Calculated properties

According to r2SCAN+rVV10, a freestanding Hf$_{0.5}$Zr$_{0.5}$O$_{2}$ membrane with (010) faces and 6 cation layers, derived from the antipolar orthorhombic Pbca polymorph (hkl relative to a 10.0 Å × 5.2 Å × 5.1 Å cell, alternating Hf and Zr cation planes, each surface covered with 2 HF per 51 Å² cell) (remark: not checked against measurements) has a surface stress σ$_{s}$ parallel to the 5.06 Å side of the cell (+ tensile, − compressive) of -0.10 N/m, a surface stress τ transverse to the 5.06 Å unit-cell edge (τ > 0 tensile) of -0.40 N/m and an absolute in-plane shear surface stress parallel to the 5.06 Å cell edge of 0.00 N/m.